formula	case	method	remark	factor by which the forward reaction is faster with hydrogen than with deuterium at 125 °C	factor by which the forward reaction is faster with hydrogen than with deuterium at 400 °C
vacant O site near the boundary between non-crystalline HfO₂ and non-crystalline InGaZn₄O₇	0.2 Å into the amorphous HfO2 from interface 1, total charge +1, reaction: H in the O vacancy → the vacancy + H on a nearby anion	r2SCAN + harmonic transition-state theory	one path at one site in one model; a lower spin state wasn't relaxed; only H's modes are counted; no tunnelling; not checked against measurements	2.0	1.6